Simulation summary

DD-PBE0 on HSE06 geometries gives Mg on B's site in BN (space group F-43m) (charge +1, spin 1, about C3v symmetry, nucleus: B with 4 N at 1.56 to 1.57 Å, 2.77 Å from the atom with the most spin, mean of 3 alike) (remark: probably depends on the cell's size) an isotropic ¹¹B hyperfine coupling a of -2.23 MHz, an axial ¹¹B hyperfine coupling b (A∥ = a + 2b) of 0.24 MHz, a quadrupole coupling eQVzz/h of ¹¹B of -0.11 MHz and a net spin on the atom (in its Voronoi cell) of -0.003 electrons.